{"formula": "Ce-alloyed polar Pca2₁ ZrO2 with Ce on 12.5% of cation sites", "case": "(111) film at +2% biaxial strain, one quasi-random Zr28Ce4O64 cell", "xc": "r²SCAN", "remark": "not checked against measurements", "mean static dielectric constant at fixed strain": 32.3, "through-thickness static dielectric constant at fixed strain": 30.8, "average high-frequency dielectric constant ε_∞": 5.27, "static dielectric constant along the long a axis at fixed strain": 24.7, "clamped static relative permittivity along b": 34.2, "static relative permittivity ε_r along the polar c-axis at constant strain": 38.2}